compound  symmetry  theory  mean atomic volume [Å^3/atom]
Ag$_{4}$ZnS$_{3}$  P-1  r2SCAN+rVV10  19.7
ZnSn$_{2}$Sb$_{2}$  I4$_{1}$/amd  r2SCAN+rVV10  31.9
MgMo$_{2}$Se$_{7}$  P2$_{1}$  r2SCAN+rVV10  23.4
Mo$_{3}$O$_{5}$  P-1  r2SCAN+U  12.6
Rb3LiMn2InF11  P4/nmm  r2SCAN+U  14.4
Co$_{3}$ZnGa$_{3}$  Ia-3d  r2SCAN  12.8
BaCr$_{2}$Te$_{4}$  R-3m  r2SCAN  30.6
NiSc$_{3}$O$_{6}$  R-3  HSE06  11.2